Calculated properties

Co/Si-terminated CoSi(100) with adsorbed SiClN(CH3)2 by optB88-vdW//rev-vdW-DF2 (remark: the same calculation in rev-vdW-DF2 missed its lab check) -> ΔEf (references: CH4(g), NH3(g), SiH4(g), HCl(g), H2(g)) -0.84 eV
amorphous Al2O3 with 7.2 OH per nm², reaction MoCl5 → MoCl4* + Cl* at a full inhibitor layer of HCOOH (bound by HCOOH + OH* → CHO2* + H2O; 4.5 per nm²), less one molecule per cell,, 1.11 nm² cell by HSE06-D3(BJ)//r2SCAN+rVV10 (remark: not checked against measurements; from a constrained structure, not a true saddle; one patch of a glass that a learned potential made; the slab has a lower form) -> transition-state energy relative to the separated reactants 0.22 eV, barrier height measured from the adsorbed state 1.81 eV, change in transition-state energy due to the inhibitor (inhibited − uninhibited, most favorable site on each) 2.19 eV
the gas-phase dissociative ionization e⁻ + IrCp(CO)(PMe3) → Ir(CO)(PMe3) + Cp⁺ + 2 e⁻ by PBE0-D3(BJ)//ωB97X-D3(BJ) (remark: not checked against measurements) -> thermodynamic threshold (T = 0 K) 12.22 eV
a-TiO2 with an OH site density of 4.1 sites/nm², inhibitor layer of pyridine (bound by pyridine + H* → C5H6N*), 1.46 nm² supercell by HSE06-D3(BJ)//r2SCAN+rVV10 (remark: r2SCAN+rVV10 missed its lab check on layers' densities and losses; one patch of a glass that a learned potential made) -> ΔE_rxn per added molecule, 0 → 0.7 nm⁻² -1.61 eV
hexagonal MoSi2(10-11) slab with a layer of Mo adatoms on its Si-terminated surface, surface cell area 1.07 nm² by rev-vdW-DF2 (remark: the surface itself rearranges; lies above a mixture of thinner and denser layers in rev-vdW-DF2; may be far too high, as forms that rebuild the surface were set aside) -> work function at a coverage of 7.5 per nm² 4.27 eV, layer-averaged Bader charge of the adsorbates at a surface density of 7.5 nm⁻² 0.13 e, work function at a coverage of 9.4 per nm² 4.65 eV, layer-averaged Bader charge of the adsorbates at a surface density of 9.4 nm⁻² 0.10 e
hydrogen-terminated silicon (111) with one hydrogen atom on every surface atom, band of the wag of CH2 bonded to C and N (3 modes per cell) at the reacting site after the step Si-H* + Hf(NEtMe)4 → Si-Hf(NEtMe)3* + HNEtMe, cell area 1.2 nm² by r2SCAN+rVV10 (remark: the product may have lower forms) -> intensity-weighted harmonic frequency ΣI_iω_i/ΣI_i 1363 1/cm
the gas-phase dissociation SnHCl⁻ → SnH + Cl⁻ by ωB97M-V//ωB97X-D3(BJ) (remark: not checked against measurements) -> 0 K dissociation energy 1.66 eV
β-ZrF4(-111), reaction Zr(HCOO)2* + 2 F* → Zr vacancy + ZrF2(HCOO)2(g) at a top Zr atom (originally bonded to 6 F), 1.80 nm² cell by RPBE//r2SCAN+rVV10 (remark: not checked against measurements) -> desorption energy (E_des) of the etch product 0.15 eV